| Compound | Symmetry | Method | Remark | Magnetic moment [μB/atom] |
|---|---|---|---|---|
| NaMnGe2O6 | C2/c | r2SCAN+U+rVV10 | - | 0.40 |
| E-phase TiNiSi | - | r2SCAN | - | 0.00 |
| CBr4 | I-42m | r2SCAN+rVV10 | - | 0.00 |
| FeS | P4/nmm | HSE06 | - | 0.00 |
| FeCl3 | Fddd | r2SCAN+U | - | 1.25 |
| LiYbF4 | I41/a | r2SCAN | the magnetic order is undecided | 0.17 |
| LiSr2AuP2 | P-6m2 | r2SCAN+rVV10 | - | 0.00 |
| NaNpO3 | Im-3 | r2SCAN | - | 0.40 |
| Ni3TeO6 | R3 | r2SCAN | the magnetic order is undecided | 0.00 |
| KBa2Nb3O10 | I-4m2 | r2SCAN | - | 0.00 |
| IrSbSe | Pca21 | r2SCAN+rVV10 | - | 0.00 |
| Li5Tm3Mg2N6 | P-3m1 | r2SCAN | 4f moments left out | 0.00 |
| KLi2AlF6 | Cmcm | r2SCAN | - | 0.00 |
| LiNi2Sn | Fm-3m | PBE | - | 0.00 |
| YbSbO4 | I41md | HSE06 | - | 0.17 |
| VCr3N | P4/mmm | r2SCAN | - | 0.32 |
| Li2RhF7 | P42/m | PBE | - | 0.00 |
| RbMnCl3 | Imma | r2SCAN+U | - | 0.00 |
| K3Na2Se4I | R-3m | r2SCAN+rVV10 | - | 0.00 |
| RbF·2H2O | Fmm2 | r2SCAN | - | 0.00 |
| LaGdO3 | P21/c | r2SCAN | - | 0.00 |
| Ag3SeCl | R3 | r2SCAN+rVV10 | - | 0.00 |
| GdNiZnGa3 | Pmma | r2SCAN+rVV10 | - | 0.00 |
| YMg3N3 | R-3m | r2SCAN | - | 0.00 |